Task: estimate the LAK ΔSCF on r2SCAN geometries result for a Ga atom (neighbours O at 1.81, 1.82, 1.85 and 1.91 Å; nearest metal Ga at 3.10 Å) in low-density amorphous structure of InGaZnO4 at 4.75 grams per cubic centimetre (undefected host, quenched structure no. 6) (remark: not checked against measurements; a learned potential made the glass).
Answer: Ga 2p core-level binding energy shift relative to the Ga average in the defect-free film -0.48 eV